Simulation summary

monoclinic ZrO2 (P21/c), F on O's site next to Sr on Zr's site, charge 0, spin 1/2, on the O site with 3 Zr at a mean 2.09 Å, about C1 symmetry, nucleus: Zr with 7 O at 2.03 to 2.44 Å, 2.05 Å from the atom with the most spin
functional: HSE06
remark: this charge is never the stable one; the isotropic part is numerically unsure by about 3 MHz; the isotropic part lacks core polarization
a_iso(⁹¹Zr): 16.5 MHz

hafnia (HfO₂) (Pca2₁, #29), Zr–Si defect pair (Zr_Hf–Si_Hf), charge -1, spin 1/2, about C1 symmetry, nucleus: Zr with 7 O at 2.06 to 2.26 Å, part of the defect, 3.26 Å from the atom with the most spin
functional: PBEsol on HSE06 geometries
remark: the isotropic part is numerically unsure by about 3 MHz; the electron may be partly the host's own; the isotropic part lacks core polarization
a_iso(⁹¹Zr): 2.85 MHz

HfZrO4 (Pc), Sr on Hf's site next to Ti on Hf's site, polar orthorhombic phase, Hf and Zr in alternate (001) planes, charge -1, spin 1/2, about C1 symmetry, nucleus: Zr with 7 O at 2.02 to 2.30 Å, 3.97 Å from the atom with the most spin
functional: HSE06
remark: this charge is never the stable one; the isotropic part is numerically unsure by about 3 MHz; the isotropic part lacks core polarization
a_iso(⁹¹Zr): -18.8 MHz